{"compound": "Nb2C", "space_group": "P-3m1", "system": "treated as non-magnetic", "method": "r²SCAN", "formation energy [eV/atom]": -0.58, "experiment": "Nb2C (hexagonal): formation enthalpy -186.2 kJ/mol (298 K)"}
{"compound": "Sc4MnCo6Si", "space_group": "P-3m1", "method": "r2SCAN+rVV10", "density [g/cm³]": 6.38, "cohesive energy [eV/atom]": 4.90}